DFT results

gas-phase dissociative ionization e⁻ + TiEtCl2 → TiEtCl + Cl⁺ + 2 e⁻
functional: B2GP-PLYP-D3(BJ)//ωB97X-D3(BJ)
remark: not checked against measurements
reaction threshold energy from thermochemistry at 0 K: 17.74 eV

beta-gallium oxide in C2/m, carbon interstitial defect, charge +4, atom: Ga with 6 O at 1.84 to 2.36 Å, 2.6 Å from the defect
functional: DFT (r2SCAN)
ground-state Bader charge of Ga: 1.96 e
defect-induced change in the Bader charge on gallium: -0.04 e

osmium in P6<sub>3</sub>/mmc, shear displacement of 1/3[2-1-10] across the (0001) slip plane
functional: RPBE on r2SCAN geometries
remark: not checked against measurements
unstable stacking fault energy γ<sub>usf</sub> with in-plane relaxation also allowed: 1221 mJ/m²

underdense amorphous InGaZnO<sub>4</sub> of density 5.24 g/cm³, In atom (bonded to 5 O; 3.69 Å from the defect) at interstitial H (charge -1; as H on metal; nearest metals Ga at 1.6 Å, Ga at 1.8 Å, Ga at 2.6 Å, Zn at 2.7 Å and Zn at 3.4 Å)
functional: DFT (r2SCAN)
remark: such values missed their lab check, which had only other elements; a learned potential made the glass; usually not the lowest form at this charge
QCC C_Q for In-115: -253 MHz
electric field gradient asymmetry parameter: 0.69

surface decomposition of SiBr<sub>3</sub>Cl* to SiBr<sub>3</sub>* + Cl* on the Si termination of TiSi<sub>2</sub>(111) in the C54 phase
functional: harmonic transition-state theory on RPBE//rev-vdW-DF2
remark: the reactant is unbound in this method, so this means little
base-10 logarithm of the forward reaction rate constant in s⁻¹ at 200 °C: 4.1
base-10 logarithm of the forward reaction rate constant in s⁻¹ at 300 °C: 5.5
base-10 logarithm of the forward reaction rate constant in s⁻¹ at 400 °C: 6.6

gas-phase reaction BHI2 → BHI + I
functional: ωB97M(2)//PBE0-D3(BJ)
remark: not checked against measurements
reaction enthalpy at 298 K: 346.4 kJ mol⁻¹

oxygen interstitial (O_i) in amorphous In-Zn oxide with In:Zn = 2:1, peroxide configuration when the defect charge is 0, one O coordinated to In at 2.20 and 2.26 Å, the other to In at 2.18, 2.26 and 2.31 Å
functional: DD-PBE0
remark: a learned potential made the glass; not checked against measurements, and a related check on crystals missed; a single hole may be bound too weakly; one site in one model
(−/0) defect level below the bottom of the conduction band: 0.41 eV
(2−/−) defect level below the bottom of the conduction band: 0.80 eV
(−/0) defect level above the top of the valence band: 2.05 eV
(2−/−) defect level above the top of the valence band: 1.66 eV

reaction HfI<sub>3</sub>(g) → HfI<sub>2</sub>(g) + I(g)
functional: r2SCAN-D4//ωB97X-D3(BJ)
remark: not checked against measurements; includes a large, rough spin-orbit shift
0 K bond dissociation energy: 3.89 eV

dissociative ionization of gaseous PtI<sub>2</sub> into PtI + I⁺ + 2 e⁻ by electron impact
functional: CCSD(T)//ωB97X-D3(BJ)
remark: not checked against measurements; includes a large, rough spin-orbit shift
reaction threshold energy from thermochemistry at 0 K: 12.82 eV

H-covered Si(100)-(2×1) at 1 ML (one H per dimer atom), reaction Si-H* + SiCl4 → Si-SiCl3* + HCl (ligand exchange on a hydrogen-ended surface), in-plane supercell area 1.18 nm²
functional: transition-state theory on r2SCAN+rVV10
remark: not checked against measurements
common logarithm of the barrier-crossing frequency per free site, in s⁻¹, from the gas at 1 Torr and 100 °C: -21.4
common logarithm of the barrier-crossing frequency per free site, in s⁻¹, from the gas at 1 Torr and 200 °C: -16.4
common logarithm of the barrier-crossing frequency per free site, in s⁻¹, from the gas at 1 Torr and 300 °C: -13.1
common logarithm of the barrier-crossing frequency per free site, in s⁻¹, from the gas at 1 Torr and 400 °C: -10.7
base-10 logarithm of the rate constant (s⁻¹) at 100 °C, with the adsorbed state as the initial state: -13.7
base-10 logarithm of the rate constant (s⁻¹) at 200 °C, with the adsorbed state as the initial state: -8.1

SiOCH model surface of methylated a-SiO<sub>2</sub> (2.8 Si-CH<sub>3</sub>/nm², 1.4 OH/nm²), reaction O-H* + TiBr4 → O-TiBr3* + HBr, 10 Pa gas pressure, 1.45 nm² cell
functional: transition-state theory on optB88-vdW//r2SCAN+rVV10
remark: not checked against measurements; one patch of a glass that a learned potential made; the slab may have a lower form
k<sub>B</sub> T² d ln k<sub>des</sub>/dT for the gaseous product at 250 °C: 0.31 eV
log10 of the rate coefficient for desorption of the gaseous product in s⁻¹ at 250 °C: 10.9

amorphous Ta2O5 with 4.7 OH per nm², H2 adsorbed on a full inhibitor layer of trimethoxy(propyl)silane (bound by Si(nPr)(OMe)3 + H* → SiC5H13O2* + CH4O; 1.6 per nm²), 1.27 nm² cell, gas at 10 Pa
functional: transition-state theory on optB88-vdW//r2SCAN+rVV10
remark: r2SCAN+rVV10 missed its lab check on layers' densities and losses; one patch of a glass that a learned potential made; the slab has a lower form
log10(θ) at adsorption-desorption equilibrium for the intact molecule, 250 °C, reactions ignored: -8.4

amorphous mixed oxide of indium, gallium and zinc in the atomic proportions 3:2:1, In atom (neighbours O at 2.12, 2.14, 2.16, 2.16 and 2.43 Å; nearest metal Ga at 3.06 Å; 2.77 Å from the defect) at an O vacancy holding one H (charge 0; as H on metal; the missing O was bonded to 1 In, 1 Ga and 1 Zn; nearest metals Ga at 1.9 Å, In at 2.0 Å, Zn at 2.3 Å, In at 2.8 Å and Ga at 3.0 Å)
functional: DFT (r2SCAN)
remark: a learned potential made the glass; it may ionize in a larger cell; this form is never the stable one in HSE06
s contribution to the local spin moment in the PAW sphere: 0.029 electrons
α minus β p-electron population in the atom's PAW sphere: 0.018 electrons
on-site d spin population (PAW sphere): 0.008 electrons

scandium trialuminide in Pm-3m, randomly located carbon interstitial defects (C_i), concentration of 2.9 per 100 host sites
functional: DFT-PBEsol
DOS at E<sub>F</sub>: 0.33 states/(eV atom)

the gas-phase reaction InH2Me → InHMe + H
functional: a collision-limit estimate on r2SCAN-D4//PBE0-D3(BJ)
remark: not checked against measurements
maximum possible log10 k∞ at 200 °C, k∞ in s⁻¹: -15.0
maximum possible log10 k∞ at 300 °C, k∞ in s⁻¹: -9.5
maximum possible log10 k∞ at 400 °C, k∞ in s⁻¹: -5.6

gas-phase reaction [NbH5]2 → 2 NbH5
functional: ωB97M(2)//PBE0-D3(BJ)
remark: not checked against measurements
ΔH_298K of dissociation: 300.1 kJ mol⁻¹

H_O in Mo(110)/m-HfO<sub>2</sub>(010)/Mo(110) (O excess of 5.6 nm⁻²), 9.8 angstrom from the electrode's outer atomic plane at interface no. 1, inside monoclinic HfO<sub>2</sub>, bonding partners 3 Hf, 9.4×10¹³ per square centimetre
functional: LAK
remark: one site in one model; not checked against measurements
defect formation energy at the electrode Fermi level, referenced to H<sub>2</sub> and O<sub>2</sub> molecules: 5.27 eV

gas-phase dissociative electron attachment e⁻ + YCp2 → YCp⁻ + Cp
functional: PBE0-D3(BJ)//ωB97X-D3(BJ)
remark: not checked against measurements
reaction threshold energy from thermochemistry at 0 K: 3.66 eV

amorphous Al<sub>2</sub>O<sub>3</sub> surface with an OH density of 7.2 nm⁻², reaction Mo(CO)6 → Mo(CO)5* + CO at a full inhibitor layer of pyridine (bound by pyridine → pyridine*; 0.9 per nm²), in-plane cell area 1.11 nm²
functional: ωB97M-V//r2SCAN+rVV10
remark: not checked against measurements; one patch of a glass that a learned potential made; the slab has a lower form
energy of the transition state with respect to the separated reactants: 0.19 eV
activation barrier relative to the adsorbed state: 1.14 eV
ΔE, separated reactants → adsorbed products: -0.47 eV
reaction energy from the separated reactants to the separated products: -0.15 eV

aqueous conversion of [RuF2(OH)2(H2O)2]⁻ (octahedral, doublet) to [RuF2(OH)2]⁻ (square planar, quartet), mass-balanced with liquid-phase water
functional: PBE0-D3(BJ)/SMD//B3LYP-D4 with no outer waters
remark: not checked against measurements
standard-state Gibbs free energy change (25 °C): -29.6 kJ mol⁻¹

hexagonal gallium nitride, tin-on-gallium substitution complexed with the gallium vacancy, charge -1, spin 1/2, about C1 symmetry, nucleus: Ga with 4 N at 1.95 Å, 3.48 Å from the atom with the most spin
functional: PBEsol on HSE06 geometries
e²qQ/h for ⁶⁹Ga: 2.13 MHz
spin density integrated over the atom's Voronoi cell: -0.001 electrons

the reaction CFO* → CO* + F* on Rh(111)
functional: optB88-vdW//rev-vdW-DF2
remark: the same calculation in rev-vdW-DF2 missed its lab check; the saddle is mainly another motion than the bond's breaking
activation energy from the adsorbed reactant: 0.23 eV

wurtzite Al<sub>0.75</sub>Sc<sub>0.25</sub>N(0001) sandwiched between short-circuited Ti-terminated TiB<sub>2</sub>(0001) electrodes, 8 cation layers, cation-ordered alloy with the minority species in zigzag chains, AlB<sub>2</sub>-structured TiB<sub>2</sub> strained into lattice match with the film, sharp-interface monodomain model
functional: spin-polarized r2SCAN+rVV10 on geometries relaxed without spin
remark: the same calculation in HSE06 missed its lab check; the electrode is strained by up to 6.8%
E<sub>C</sub> − E<sub>F</sub> at the interface that the polarisation points away from: 1.21 eV
n-type SBH (polarization into the interface): 1.65 eV
hole barrier height for polarization directed away from the interface: 2.98 eV
hole SBH at the interface on the head side of the polarization vector: 2.54 eV

wurtzite Al0.75Sc0.25N with Zn on 2.08% of the cation sites and Si on 2.08% of the cation sites, stress-free, one quasi-random Al34Sc12SiZnN48 cell, single domain
functional: hybrid DFT (HSE06)
remark: the same calculation in r2SCAN+rVV10 missed its lab check
d<sub>33</sub>: 13.7 pm/V
d<sub>31</sub>: -5.1 pm/V
d<sub>15</sub>: -2.7 pm/V
effective d33,f of a film clamped by its substrate, along c: 8.51 pm/V